Computed values

Q: What does MACE-MPA-0 (machine-learned potential) give for Zn2Cd5Se7 (space group R3m)?
A: The modulus of rigidity (Hill average) is 14.72 GPa, the VRH Young's modulus is 39.62 GPa, the elastic stiffness coefficient c11 is 65.98 GPa, the elastic stiffness coefficient c12 is 31.85 GPa, the elastic stiffness coefficient c13 is 28.01 GPa and the elastic stiffness coefficient c33 is 77.47 GPa.

Task: estimate the SevenNet-l3i5 (machine-learned potential) result for Al3InP2Sb2 (space group P3m1).
Answer: modulus of rigidity (Hill average) 26.39 GPa, VRH Young's modulus 68.74 GPa, elastic stiffness coefficient c11 92.64 GPa, elastic stiffness coefficient c12 39.61 GPa, elastic stiffness coefficient c13 37.35 GPa and elastic stiffness coefficient c33 108.4 GPa

Task: estimate the MACE-MPA-0 (machine-learned potential) result for Cd6SO5 (space group R3).
Answer: modulus of rigidity (Hill average) 17.34 GPa, VRH Young's modulus 48.51 GPa, highest Γ-point phonon frequency of the simulation cell 427.9 1/cm, mixing energy relative to CdO and CdS in the P63mc structure 19.88 meV atom⁻¹, ν_VRH 0.399 and longitudinal acoustic velocity (polycrystalline average) 4.146 km s⁻¹

Task: estimate the PET-OMat-S (machine-learned potential) result for Al2Ga6PNAs6 (space group Amm2).
Answer: modulus of rigidity (Hill average) 42.60 GPa, VRH Young's modulus 106.2 GPa, highest Γ-point phonon frequency of the simulation cell 525.3 1/cm, mixing energy relative to Ga3AlPAs3 and Ga3AlNAs3 in the Pmm2 structure -5.177 meV atom⁻¹, ν_VRH 0.246 and theoretical Vickers hardness (Hv, empirical model) 6.433 GPa